Computed values

* zincblende Ge0.5Si0.5, nitrogen substitutional on germanium: r2SCAN number of unpaired spins in charge state 0 1, number of unpaired spins in charge state -1 0.0, N local moment for q = 0 (PAW sphere) 0.05 μB
* α-Si3N4 (P31c), Ta on Si's site, on the 6c site with 4 N neighbours at a mean 1.74 Å: r2SCAN (remark: the spin is unsure) number of unpaired spins in charge state +1 0.0, number of unpaired spins in charge state 0 1, number of unpaired spins in charge state -1 2, number of unpaired spins in charge state -3 0.0, number of unpaired spins in charge state -4 1, Ta local moment for q = 0 (PAW sphere) 0.64 μB
* β-Ga2O3 (C2/m, #12), molybdenum in an interstitial position: r2SCAN (remark: the spin is unsure; a lower state may be missing) number of unpaired spins in charge state +6 0.0, number of unpaired spins in charge state +5 1, number of unpaired spins in charge state +4 2, number of unpaired spins in charge state +3 3, number of unpaired spins in charge state +2 2, Mo local moment for q = +5 (PAW sphere) 0.87 μB
* B-Ta2O5 (C2/c), Mn on Ta's site: r2SCAN number of unpaired spins in charge state +2 0.0, number of unpaired spins in charge state +1 3, number of unpaired spins in charge state 0 2, number of unpaired spins in charge state -1 3, number of unpaired spins in charge state -2 4, number of unpaired spins in charge state -3 5
* zinc-blende AlAs (F-43m), Ni on Al's site: r2SCAN number of unpaired spins in charge state -1 2, number of unpaired spins in charge state -2 1, Ni local moment for q = -1 (PAW sphere) 1.24 μB, Ni local moment for q = -2 (PAW sphere) 0.77 μB
* wurtzite AlN (P63mc, #186), iridium substitutional on aluminum: r2SCAN (remark: the spin is unsure) number of unpaired spins in charge state -4 0.0, Ir local moment for q = +1 (PAW sphere) 0.56 μB, Ir local moment for q = 0 (PAW sphere) 1.16 μB, Ir local moment for q = -1 (PAW sphere) 1.79 μB, Ir local moment for q = -2 (PAW sphere) 1.21 μB, Ir local moment for q = -3 (PAW sphere) 0.58 μB
* ScAl7N8 (Cm), interstitial Si, an ordered alloy: r2SCAN (remark: the spin is unsure; a lower state may be missing; the guest may have taken a host atom's site) number of unpaired spins in charge state +4 0.0, number of unpaired spins in charge state +3 1
* ordered GeSe0.75S0.25 (P-1, #2), hafnium substitutional on germanium, ordered alloy, 2i site coordinated by 1 S and 2 Se, mean distance 2.53 Å: r2SCAN+rVV10 (remark: a lower state may be missing; the spin is unsure) number of unpaired spins in charge state +2 0.0, number of unpaired spins in charge state +1 1, number of unpaired spins in charge state 0 2, Hf local moment for q = +1 (PAW sphere) 0.40 μB